DFT results

HSE06 predicts that Ru3CN2 in Amm2 (on the lattice of Ta3CN2) has a lowest zone-center optical phonon frequency (negative if imaginary) of -266.7 cm-1. MACE-MPA-0 (machine-learned potential) predicts that HfPdIn in Cmcm, #63 has a lowest zone-center optical phonon frequency (negative if imaginary) of 82.40 cm-1.